{"compound": "wurtzite GaN with Zr on 12.5% of the cation sites and compensating vacancies on 4.17% of the cation sites", "system": "stress-free, one quasi-random Ga40Zr6N48 cell, lowest unconstrained path found for polarization reversal in 48 formula units", "method": "GGA-PBEsol", "remark": "not checked against measurements", "switching barrier [meV per formula unit]": 82.0}
{"compound": "Pca2₁ Hf₀.₅Zr₀.₅O₂ with In on 12.5% and Ta on 12.5% of the cation sites", "system": "σ = 0, one Hf₁₂Zr₁₂In₄Ta₄O₆₄ SQS supercell, coherent polarization reversal with polar/spacer layer exchange", "method": "GGA-PBEsol", "remark": "not checked against measurements", "switching barrier [meV per formula unit]": 59.5, "energy of the reversed state relative to the start, with the dopants left in place [meV per formula unit]": -1.4, "spontaneous polarization (half the charge switched along c) [μC/cm²]": 53.6}
{"compound": "polar orthorhombic (Pca21) HfO2 with Sc on 12.5% of the cation sites and Ta on 12.5% of the cation sites", "system": "stress-free, one quasi-random Hf24Sc4Ta4O64 cell, uniform polarization reversal with oxygen crossing the cation planes, through Pbcm", "method": "HSE06 on r2SCAN+rVV10 geometries", "remark": "not checked against measurements", "switching barrier [meV per formula unit]": 183.7}
{"compound": "vacancy-compensated Mg-doped Pca2₁ ZrO₂, Mg on 3.12% of cation sites and vacancies on 1.56% of O sites", "system": "(111)-oriented film at -1% biaxial strain, single Zr₃₁MgO₆₃ special quasirandom structure, lowest unconstrained polarization-switching path found for 32 formula units", "method": "GGA-PBEsol", "remark": "not checked against measurements", "switching barrier [meV per formula unit]": 25.6}
{"compound": "wurtzite AlN with Yb on 4.17% of the cation sites", "system": "stress-free, one quasi-random Al46Yb2N48 cell, uniform polarization reversal through the layered hexagonal structure", "method": "r2SCAN+rVV10", "remark": "not checked against measurements", "switching barrier [meV per formula unit]": 219.6, "energy of the reversed state relative to the start, with the dopants left in place [meV per formula unit]": 0.0, "spontaneous polarization (half the charge switched along c) [μC/cm²]": 131.9}
{"compound": "vacancy-compensated Mg-doped Pca2₁ HfO₂, Mg on 3.12% of cation sites and vacancies on 1.56% of O sites", "system": "biaxially strained (+1%) (111) film, single Hf₃₁MgO₆₃ SQS, coherent polarization reversal by exchange of the polar and nonpolar spacer layers", "method": "GGA-PBEsol", "remark": "not checked against measurements; another path to the same state is lower", "switching barrier [meV per formula unit]": 74.4}
{"compound": "polar orthorhombic (Pca21) Hf0.5Zr0.5O2 with La on 6.25% of the cation sites and Ta on 6.25% of the cation sites", "system": "stress-free, one quasi-random Hf14Zr14La2Ta2O64 cell, uniform polarization reversal with oxygen crossing the cation planes, through Pbcm", "method": "LDA", "remark": "not checked against measurements", "switching barrier [meV per formula unit]": 133.9, "energy of the reversed state relative to the start, with the dopants left in place [meV per formula unit]": 0.4, "spontaneous polarization (half the charge switched along c) [μC/cm²]": 67.5}
{"compound": "wz-Al₀.₇₅Sc₀.₂₅N:Ca,Zr with 4.17% Ca and 4.17% Zr as percentages of all cation sites", "system": "σ = 0, Al₃₂Sc₁₂Zr₂Ca₂N₄₈ SQS (one configuration), lowest path found for P reversal of 48 f.u., no constraint on the path", "method": "HSE06 on r2SCAN+rVV10 geometries", "remark": "not checked against measurements", "switching barrier [meV per formula unit]": 61.1}
{"compound": "polar orthorhombic (Pca21) HfO2 with Si on 3.12% of the cation sites and uncompensated vacancies on 1.56% of the O sites", "system": "stress-free, one quasi-random Hf31SiO63 cell, uniform polarization reversal with the polar and spacer layers swapping roles", "method": "LDA", "remark": "not checked against measurements; the band's highest image may be no saddle; another path to the same state is lower", "switching barrier [meV per formula unit]": 130.8}
{"compound": "w-AlN:Lu with Lu at 4.17% of cation sites", "system": "σ = 0, Al₄₆Lu₂N₄₈ SQS (one configuration), lowest path found for P reversal of 48 f.u., no constraint on the path", "method": "r2SCAN+rVV10", "remark": "not checked against measurements", "switching barrier [meV per formula unit]": 86.0}
{"compound": "polar orthorhombic (Pca21) ZrO2 with Sn on 6.25% of the cation sites and uncompensated vacancies on 1.56% of the O sites", "system": "stress-free, one quasi-random Zr30Sn2O63 cell, uniform polarization reversal through the tetragonal structure", "method": "r²SCAN", "remark": "not checked against measurements", "switching barrier [meV per formula unit]": 37.6, "energy of the reversed state relative to the start, with the dopants left in place [meV per formula unit]": 26.7, "spontaneous polarization (half the charge switched along c) [μC/cm²]": 44.8}
{"compound": "polar orthorhombic (Pca21) HfO₂ with Ce on 6.25% of the cation sites", "system": "biaxially strained (+3%) (111) film, single Hf₃₀Ce₂O₆₄ SQS, coherent polarization reversal by exchange of the polar and nonpolar spacer layers", "method": "LDA", "remark": "not checked against measurements", "switching barrier [meV per formula unit]": 77.4, "energy of the reversed state relative to the start, with the dopants left in place [meV per formula unit]": 0.0, "spontaneous polarization (half the charge switched along c) [μC/cm²]": 46.4}
{"compound": "polar orthorhombic (Pca21) Hf0.5Zr0.5O2 with La on 6.25% of the cation sites and compensating vacancies on 1.56% of the O sites", "system": "(001) film at +3% biaxial strain, one quasi-random Hf15Zr15La2O63 cell, uniform polarization reversal with oxygen crossing the cation planes, through Pbcm", "method": "r2SCAN+rVV10", "remark": "not checked against measurements", "switching barrier [meV per formula unit]": 153.3, "energy of the reversed state relative to the start, with the dopants left in place [meV per formula unit]": 8.9, "spontaneous polarization (half the charge switched along c) [μC/cm²]": 72.1}
{"compound": "polar orthorhombic (Pca21) HfO2 with Ga on 12.5% of the cation sites and Nb on 12.5% of the cation sites", "system": "stress-free, one quasi-random Hf24Ga4Nb4O64 cell, lowest unconstrained path found for polarization reversal in 32 formula units", "method": "HSE06 on r2SCAN+rVV10 geometries", "remark": "not checked against measurements; the saddle is unconfirmed", "switching barrier [meV per formula unit]": 4.0}
{"compound": "wurtzite GaN with Sc on 25% of the cation sites, with the dopants filling whole columns along c", "system": "stress-free, Ga36Sc12N48 cell, uniform polarization reversal through the layered hexagonal structure", "method": "r²SCAN", "remark": "not checked against measurements", "switching barrier [meV per formula unit]": 289.2, "energy of the reversed state relative to the start, with the dopants left in place [meV per formula unit]": -0.1}
{"compound": "Ge-doped polar orthorhombic (Pca2_1) ZrO₂ with Ge on 6.25% of the cation sites and uncompensated vacancies on 1.56% of the O sites", "system": "zero stress, one Zr₃₀Ge₂O₆₃ SQS supercell, coherent switching, oxygen moving across the cation planes, Pbcm pathway", "method": "r²SCAN", "remark": "not checked against measurements", "switching barrier [meV per formula unit]": 143.6, "energy of the reversed state relative to the start, with the dopants left in place [meV per formula unit]": 4.5, "spontaneous polarization (half the charge switched along c) [μC/cm²]": 74.0}
{"compound": "polar orthorhombic (Pca21) ZrO2 with Ca on 3.12% of the cation sites and Mo on 3.12% of the cation sites", "system": "stress-free, one quasi-random Zr30CaMoO64 cell, uniform polarization reversal with the polar and spacer layers swapping roles", "method": "r2SCAN+rVV10", "remark": "not checked against measurements", "switching barrier [meV per formula unit]": 30.0, "energy of the reversed state relative to the start, with the dopants left in place [meV per formula unit]": 0.1, "spontaneous polarization (half the charge switched along c) [μC/cm²]": 52.5}
{"compound": "polar orthorhombic (Pca21) ZrO₂ with Ce on 6.25% of the cation sites", "system": "σ = 0, one Zr₃₀Ce₂O₆₄ SQS supercell, coherent polarization reversal with polar/spacer layer exchange", "method": "LDA", "remark": "not checked against measurements", "switching barrier [meV per formula unit]": 26.6, "energy of the reversed state relative to the start, with the dopants left in place [meV per formula unit]": 0.0, "spontaneous polarization (half the charge switched along c) [μC/cm²]": 53.2}
{"compound": "Pca2₁ ZrO₂ with Ga on 3.12% and Ta on 3.12% of the cation sites", "system": "zero stress, one Zr₃₀GaTaO₆₄ SQS supercell, coherent switching, oxygen moving across the cation planes, Pbcm pathway", "method": "LDA", "remark": "not checked against measurements", "switching barrier [meV per formula unit]": 127.1, "energy of the reversed state relative to the start, with the dopants left in place [meV per formula unit]": -0.9, "spontaneous polarization (half the charge switched along c) [μC/cm²]": 68.6}
{"compound": "vacancy-compensated Co-doped Pca2₁ Hf₀.₅Zr₀.₅O₂, Co on 6.25% of cation sites and vacancies on 3.12% of O sites", "system": "σ = 0, one Hf₁₅Zr₁₅Co₂O₆₂ SQS supercell, coherent polarization reversal with polar/spacer layer exchange", "method": "LDA", "remark": "not checked against measurements", "switching barrier [meV per formula unit]": 46.7, "energy of the reversed state relative to the start, with the dopants left in place [meV per formula unit]": 37.3}
{"compound": "polar orthorhombic (Pca21) Hf₀.₅Zr₀.₅O₂ with Ti on 6.25% of the cation sites", "system": "σ = 0, Hf₁₅Zr₁₅Ti₂O₆₄ SQS (one configuration), lowest path found for P reversal of 32 f.u., no constraint on the path", "method": "r2SCAN+rVV10", "remark": "not checked against measurements", "switching barrier [meV per formula unit]": 51.5}
{"compound": "wurtzite GaN with Zn on 6.25% of the cation sites and compensating vacancies on 2.08% of the N sites", "system": "stress-free, one quasi-random Ga45Zn3N47 cell, uniform polarization reversal through the layered hexagonal structure", "method": "GGA-PBEsol", "remark": "not checked against measurements", "switching barrier [meV per formula unit]": 421.2, "energy of the reversed state relative to the start, with the dopants left in place [meV per formula unit]": 10.6}
{"compound": "vacancy-compensated Dy-doped Pca2₁ Hf₀.₅Zr₀.₅O₂, Dy on 12.5% of cation sites and vacancies on 3.12% of O sites", "system": "σ = 0, Hf₁₄Zr₁₄Dy₄O₆₂ SQS (one configuration), lowest path found for P reversal of 32 f.u., no constraint on the path", "method": "GGA-PBEsol", "remark": "not checked against measurements", "switching barrier [meV per formula unit]": 64.3}
{"compound": "silicon-doped Pca2_1 HfO₂ (6.25% of cation sites) with the dopants filling neighbouring cation planes perpendicular to the polar c axis successively", "system": "shift-across path via Pbcm (O crosses the cation planes), homogeneous reversal, Hf₃₀Si₂O₆₄ cell, zero stress", "method": "r²SCAN", "remark": "not checked against measurements", "switching barrier [meV per formula unit]": 219.9, "energy of the reversed state relative to the start, with the dopants left in place [meV per formula unit]": 0.1, "spontaneous polarization (half the charge switched along c) [μC/cm²]": 77.7}